wz-GaN with a cation-site B concentration of 8.33%, (0001) film, +1% biaxial strain, one Ga₄₄B₄N₄₈ SQS, single-domain; LDA (remark: not checked against measurements); elastic stiffness constant C11: 368 GPa; elastic stiffness constant C12: 126 GPa; elastic stiffness constant C13: 100 GPa; elastic stiffness constant C33: 406 GPa; elastic stiffness constant C44: 105 GPa
Zn/Hf co-substituted wurtzite GaN with cation-site fractions of 25% Zn and 25% Hf, σ = 0, monodomain, single SQS configuration, Ga₂₄Zn₁₂Hf₁₂N₄₈; HSE06 (remark: not checked against measurements); elastic stiffness constant C11: 270 GPa; elastic stiffness constant C12: 131 GPa; elastic stiffness constant C13: 116 GPa; elastic stiffness constant C33: 201 GPa; elastic stiffness constant C44: 75 GPa
wurtzite GaN with Y on 8.33% of the cation sites, (0001) film at 0% biaxial strain, one quasi-random Ga44Y4N48 cell, single domain; PBEsol (remark: not checked against measurements); elastic stiffness constant C11: 305 GPa; elastic stiffness constant C12: 129 GPa; elastic stiffness constant C13: 104 GPa; elastic stiffness constant C33: 313 GPa; elastic stiffness constant C44: 81 GPa
polar orthorhombic (Pca21) ZrO2 with Si on 6.25% of the cation sites, (111) film at +1% biaxial strain, one quasi-random Zr30Si2O64 cell, single domain, axis 1 the long one and 3 along the polarization as counted from fluorite; PBEsol (remark: not checked against measurements); elastic stiffness constant C11: 300 GPa; elastic stiffness constant C22: 349 GPa; elastic stiffness constant C33: 362 GPa; elastic stiffness constant C23: 127 GPa; elastic stiffness constant C13: 103 GPa; elastic stiffness constant C12: 116 GPa
polar orthorhombic (Pca2_1) Hf₀.₅Zr₀.₅O₂, Si on 3.12% of cation sites, uncompensated O vacancies on 1.56% of O sites, mechanically free, single Zr₁₆Hf₁₅SiO₆₃ SQS, monodomain, long axis as 1, polarization as 3, sign of P taken from the fluorite reference; HSE06 (remark: not checked against measurements); elastic stiffness constant C11: 333 GPa; elastic stiffness constant C22: 381 GPa; elastic stiffness constant C33: 383 GPa; elastic stiffness constant C23: 123 GPa; elastic stiffness constant C13: 93 GPa; elastic stiffness constant C12: 121 GPa
wurtzite ZnO with Mg on 50% of the cation sites, with the dopants confined to every second basal plane, stress-free, Zn24Mg24O48 cell, single domain; r2SCAN (remark: not checked against measurements); elastic stiffness constant C11: 208 GPa; elastic stiffness constant C12: 116 GPa; elastic stiffness constant C13: 102 GPa; elastic stiffness constant C33: 181 GPa; elastic stiffness constant C44: 47 GPa
cation-substituted wurtzite AlN with 12.5 Mg and 12.5 Hf atoms per 100 cation sites and the dopants filling whole columns normal to the basal plane, single-domain configuration, supercell of Al₃₆Mg₆Hf₆N₄₈, σij = 0 for all components; PBEsol (remark: not checked against measurements); elastic stiffness constant C11: 316 GPa; elastic stiffness constant C12: 141 GPa; elastic stiffness constant C13: 115 GPa; elastic stiffness constant C33: 263 GPa; elastic stiffness constant C44: 101 GPa
vacancy-compensated Y-doped Pca2₁ HfO₂, Y on 6.25% of cation sites and vacancies on 1.56% of O sites, ε_biax = +2%, (001) film, one Hf₃₀Y₂O₆₃ SQS, monodomain, axes: 1 long, 3 along P (P = 0 in fluorite); PBEsol (remark: not checked against measurements); elastic stiffness constant C11: 253 GPa; elastic stiffness constant C22: 352 GPa; elastic stiffness constant C33: 341 GPa; elastic stiffness constant C23: 107 GPa; elastic stiffness constant C13: 76 GPa; elastic stiffness constant C12: 82 GPa
polar orthorhombic (Pca21) Hf₀.₅Zr₀.₅O₂ with Al on 12.5% of the cation sites and Nb on 12.5% of the cation sites, mechanically free, single Hf₁₂Zr₁₂Al₄Nb₄O₆₄ SQS, monodomain, long axis as 1, polarization as 3, sign of P taken from the fluorite reference; r2SCAN (remark: not checked against measurements); elastic stiffness constant C11: 94 GPa; elastic stiffness constant C22: 325 GPa; elastic stiffness constant C33: 286 GPa; elastic stiffness constant C23: 76 GPa; elastic stiffness constant C13: -38 GPa; elastic stiffness constant C12: 29 GPa
Ca/Ti co-substituted wurtzite AlN with cation-site fractions of 16.7% Ca and 16.7% Ti, (0001) film, -3% biaxial strain, one Al₃₂Ca₈Ti₈N₄₈ SQS, single-domain; PBEsol (remark: not checked against measurements); elastic stiffness constant C11: 293 GPa; elastic stiffness constant C12: 149 GPa; elastic stiffness constant C13: 121 GPa; elastic stiffness constant C33: 284 GPa; elastic stiffness constant C44: 62 GPa
vacancy-compensated Mg-doped Pca2₁ HfO₂, Mg on 3.12% of cation sites and vacancies on 1.56% of O sites, ε_biax = +3%, (111) film, one Hf₃₁MgO₆₃ SQS, monodomain, axes: 1 long, 3 along P (P = 0 in fluorite); r2SCAN+rVV10 (remark: not checked against measurements); elastic stiffness constant C11: 218 GPa; elastic stiffness constant C22: 369 GPa; elastic stiffness constant C33: 375 GPa; elastic stiffness constant C23: 103 GPa; elastic stiffness constant C13: 45 GPa; elastic stiffness constant C12: 72 GPa
polar orthorhombic (Pca21) HfO2 with Sc on 3.12% of the cation sites and H on 1.56% of the anion sites, stress-free, one quasi-random Hf31ScO63H cell, single domain, axis 1 the long one and 3 along the polarization as counted from fluorite; r2SCAN+rVV10 (remark: not checked against measurements); elastic stiffness constant C11: 408 GPa; elastic stiffness constant C22: 412 GPa; elastic stiffness constant C33: 405 GPa; elastic stiffness constant C23: 133 GPa; elastic stiffness constant C13: 119 GPa; elastic stiffness constant C12: 156 GPa
vacancy-compensated La-doped Pca2₁ HfO₂, La on 6.25% of cation sites and vacancies on 1.56% of O sites, ε_biax = +2%, (111) film, one Hf₃₀La₂O₆₃ SQS, monodomain, axes: 1 long, 3 along P (P = 0 in fluorite); LDA (remark: not checked against measurements); elastic stiffness constant C11: 325 GPa; elastic stiffness constant C22: 365 GPa; elastic stiffness constant C33: 365 GPa; elastic stiffness constant C23: 119 GPa; elastic stiffness constant C13: 98 GPa; elastic stiffness constant C12: 121 GPa
yttrium-substituted ZrO₂ in the ferroelectric o-phase (Pca21) with a cation doping level of 12.5%, a compensating vacancy concentration of 3.12% of O sites and sequential dopant filling of adjacent (001) cation layers, no applied stress, Zr₂₈Y₄O₆₂ model cell, single-domain crystal, axis convention: 1 the longest axis, 3 parallel to P on the fluorite-referenced branch; r2SCAN (remark: not checked against measurements; the polar phase is strongly distorted); elastic stiffness constant C11: 311 GPa; elastic stiffness constant C22: 398 GPa; elastic stiffness constant C33: 395 GPa; elastic stiffness constant C23: 131 GPa; elastic stiffness constant C13: 93 GPa; elastic stiffness constant C12: 121 GPa
wz-Al₀.₇₅Sc₀.₂₅N with a cation-site Y concentration of 8.33%, (0001) film, +1% biaxial strain, one Al₃₂Sc₁₂Y₄N₄₈ SQS, single-domain; LDA (remark: not checked against measurements); elastic stiffness constant C11: 284 GPa; elastic stiffness constant C12: 150 GPa; elastic stiffness constant C13: 134 GPa; elastic stiffness constant C33: 189 GPa; elastic stiffness constant C44: 102 GPa
wz-AlN with Zr and compensating vacancies on 6.25% and 2.08% of the cation lattice sites, respectively, (0001) film, +3% biaxial strain, one Al₄₄Zr₃N₄₈ SQS, single-domain; LDA (remark: not checked against measurements); elastic stiffness constant C11: 317 GPa; elastic stiffness constant C12: 112 GPa; elastic stiffness constant C13: 117 GPa; elastic stiffness constant C33: 213 GPa; elastic stiffness constant C44: 122 GPa